Computed values

revTPSS predicts that ZrCd<sub>2</sub> in I4/mmm (under biaxial strain of -3% in the (001) plane) has an electronic DOS in a window of about ±0.2 eV centered on the Fermi energy of 0.653 states/eV per atom and a mean magnitude of the group velocity on the Fermi surface of 5.679 10⁵ m/s.

LDA predicts that ordered Ga<sub>0.75</sub>Al<sub>0.25</sub>Sb in R3m (under +1.12% shear between [0001] and [1-100]) has a mean nearest-neighbour distance of 2.625 angstrom, a shortest Al–neighbor distance in the first coordination shell of 2.635 angstrom and a distance from aluminum to the furthest atom in its first coordination sphere of 2.654 angstrom.